Computed values

| formula | symmetry | system | theory | result |
|---|---|---|---|---|
| InGaTe | R-3m, no. 166 | - | r2SCAN+rVV10 | density 5.96 g/cm³; energy above competing phases 136 meV/atom; cohesive energy 2.88 eV/atom; states at Fermi level 0.36 per eV per atom |
| Zn3GaO3N | P3m1 | - | r2SCAN | density 5.83 g/cm³; energy above competing phases 5 meV/atom; cohesive energy 3.96 eV/atom |
| Ca4Zr3V8TcO32 | Fmm2 | - | HSEsol | density 4.12 g/cm³; energy above competing phases 45 meV/atom |
| In7Ga(AsF6)8 | R-3 | - | r2SCAN | density 4.12 g/cm³; energy above competing phases 301 meV/atom; cohesive energy 3.53 eV/atom |
| Sc5TeSe5 | C2/m, no. 12 | - | r2SCAN | density 4.92 g/cm³; energy above competing phases 70 meV/atom; cohesive energy 4.97 eV/atom; states at Fermi level 0.46 per eV per atom |
| NbRuP | Pnma | - | r2SCAN+rVV10 | density 8.90 g/cm³; energy above competing phases -156 meV/atom; cohesive energy 6.62 eV/atom; states at Fermi level 0.22 per eV per atom |
| CaSn3O4 | P-62c, no. 190 | - | r2SCAN | density 5.55 g/cm³; energy above competing phases 154 meV/atom; cohesive energy 4.66 eV/atom |
| Ti3Tc2Al | P4/mmm, no. 123 | - | r2SCAN | density 6.64 g/cm³; energy above competing phases -8 meV/atom; cohesive energy 5.61 eV/atom; states at Fermi level 0.61 per eV per atom |
| ScHf3 | P6_3/mmc, no. 194 | non-spin-polarized | r2SCAN | density 10.69 g/cm³; cohesive energy 5.82 eV/atom; states at Fermi level 0.622 per eV per atom |
| Pd32C | Pm-3m | no spin | r2SCAN | density 11.68 g/cm³; cohesive energy 4.18 eV/atom; states at Fermi level 1.826 per eV per atom |
| TaSe | R-3m, no. 166 | - | r2SCAN+D4 | density 10.13 g/cm³; energy above competing phases 61 meV/atom; states at Fermi level 0.34 per eV per atom |
| Ho2Rh3Ga | P-3m1, no. 164 | - | r2SCAN | density 11.32 g/cm³; energy above competing phases 59 meV/atom; states at Fermi level 0.25 per eV per atom |